hexagonal Ag3 Ca1 Si2 (P6/mmm) / HSE06 / N(E) within ~0.2 eV of E_F: 0.369 states/eV per atom
cubic Ir4 Sr1 Y1 (F-43m) / mBEEF / N(E) within ~0.2 eV of E_F: 0.914 states/eV per atom
trigonal C5 Mo2 Ta2 W1 (P3m1) / WC / N(E) within ~0.2 eV of E_F: 0.430 states/eV per atom
MgGa3 (Pm-3m) / mBEEF / N(E) within ~0.2 eV of E_F: 0.344 states/eV per atom